## ZnCdMgO<sub>3</sub> (P-4m2), neutral zinc-on-magnesium antisite defect, 48-atom cell, from the pure elements
HSE results
E<sub>f</sub>: 2.3 eV

## Sn<sub>3</sub>Se<sub>2</sub>S<sub>4</sub> (P-1), two-dimensional crystal, 1 layer
SCAN results
calculated bandgap energy: 1.6 eV

## CrV<sub>5</sub> (P6<sub>3</sub>/mmc)
GGA-PBEsol results
mean density of states in a window of roughly ±0.4 eV centred on E<sub>F</sub>: 0.723 states/eV per atom

## Mo2Sb3 (C2/m), (100) surface, 5.9 Å film
r²SCAN results
calculated bandgap energy: 0.0 eV

## Al<sub>3</sub>AgTi<sub>2</sub> (R-3m), silicon at the aluminum position, 1 in 12
rMS-RPBEl results
remark: doubtful: it includes the strain energy of another functional's geometry
substitutional energy: 0.1 eV

## NiMnS<sub>4</sub> (Imma)
BEEF-vdW results
remark: not the ground state; doubtful: it includes the strain energy of another functional's geometry
enthalpy of formation: -0.4 eV/atom

## RhAsS (P2<sub>1</sub>3)
MVS results
calculated bandgap energy: 1.5 eV
lab value: RhAsS (phase not stated): band gap 1.2 eV

## AlNi<sub>7</sub> (I4/mmm)
PET-OMat-S (machine-learned potential) results
remark: without LO-TO splitting
maximum zone-center phonon frequency (no LO-TO splitting): 331 cm^-1

## VSc<sub>2</sub>AsO<sub>8</sub> (I-4m2)
LDA+U results
effective mass of electrons: 1.75 m_e

## Co<sub>2</sub>Mg<sub>2</sub>Ge (P4/mbm)
DFT-LDA results
mean density of states in a window of roughly ±0.4 eV centred on E<sub>F</sub>: 0.658 states/eV per atom
largest local spin magnetic moment μ<sub>spin</sub>: 0.000 Bohr magnetons

## ordered Cd<sub>0.8</sub>Zn<sub>0.2</sub>S (I-4), nitrogen at the sulfur position (next to 4 Cd), 20% N
HSE results
calculated largest gap near E<sub>F</sub>: 1.869 eV
calculated gap between the highest occupied and lowest unoccupied levels: 0.000 eV

## NiSi<sub>2</sub>P<sub>3</sub>(1 0 0) slab (Imm2), 7.0 Å film
r2SCAN+rVV10 results
remark: doubtful: it includes the strain energy of another functional's geometry
surface formation energy: 1.2 J/m^2

## AgKCO<sub>3</sub> (Pcca), germanium at the carbon position, 25% Ge
r²SCAN results
a: 5.733 Å
unit cell dimension b: 10.58 Å
cell parameter along the c axis: 5.899 Å
doped-site bond distance d<sub>avg</sub>, averaged over the 3 nearest neighbours: 1.723 Å
relative change in mean atomic volume: 3.425 %

## ordered Hf<sub>1.5</sub>Zr<sub>0.5</sub>Au<sub>2</sub>In (Amm2)
r²SCAN results
mean density of states in a window of roughly ±0.4 eV centred on E<sub>F</sub>: 0.528 states/eV per atom
G<sub>VRH</sub>: 62.32 GPa
E<sub>Hill</sub>: 163.3 GPa
Hf<sub>2</sub>Au<sub>2</sub>In–Zr<sub>2</sub>Au<sub>2</sub>In mixing energy (P42/mnm endmembers as reference): -0.080 meV/atom
Poisson's ratio (Voigt–Reuss–Hill average): 0.310
longitudinal sound velocity v<sub>l</sub> (polycrystalline): 4.071 km/s

## Cr<sub>6</sub>ScGe<sub>6</sub> (P6/mmm)
SevenNet-l3i5 (machine-learned potential) results
volume: 14 Å^3/atom

## ZnCd<sub>5</sub>SeTe<sub>5</sub> (Cm), antimony at the tellurium position (site 1 of 5), 1 in 15
GAM results
calculated largest gap near E<sub>F</sub>: 0.453 eV
calculated gap between the highest occupied and lowest unoccupied levels: 0.000 eV

## alpha-MoNiO<sub>4</sub>, platinum at the nickel position (site 2 of 2), 1 in 4
HSE03 results
calculated largest gap near E<sub>F</sub>: 2.409 eV
calculated gap between the highest occupied and lowest unoccupied levels: 2.409 eV
total spin magnetic moment of the cell: 6 Bohr magnetons
largest local spin magnetic moment μ<sub>spin</sub>: 1.732 Bohr magnetons
lab value: undoped MoNiO4 (C2/m): band gap 2.2 eV

## Zn<sub>3</sub>CdMg<sub>3</sub>O<sub>7</sub> (Cm), neutral zinc vacancy (site 3 of 3), 28-atom cell, from the pure elements
HSE results
remark: doubtful: it includes the strain energy of another functional's geometry
E<sub>f</sub>: 6.7 eV

## V4Pt5Au (P4/mmm)
PET-OMAD-S (machine-learned potential) results
volume: 14 Å^3/atom

## In<sub>8</sub>NiSc<sub>2</sub> (P4/mmm), neutral scandium vacancy, 33-atom cell, from the pure elements
r²SCAN results
E<sub>f</sub>: 1.5 eV

## Sr3Fe3Si2NbO14 (P321), B substituting for Si, 1 in 6
r²SCAN results
remark: not the ground state
total spin magnetic moment of the cell: 44 Bohr magnetons
largest local spin magnetic moment μ<sub>spin</sub>: 3.865 Bohr magnetons

## In<sub>3</sub>NP<sub>2</sub>(1 1 0) slab (Cmc2<sub>1</sub>), 11.5 Å film
N12 results
VBM depth below vacuum: 5.0 eV

## GeSb<sub>2</sub>S<sub>4</sub> (R3m), neutral germanium-on-sulfur antisite defect (site 2 of 4), 28-atom cell
rev-vdW-DF2 results
calculated gap between the highest occupied and lowest unoccupied levels: 0.000 eV

## AlGaInSb<sub>3</sub> (P3m1), neutral interstitial fluorine, 36-atom cell, from the pure elements
GGA-PBEsol results
E<sub>f</sub>: -3.2 eV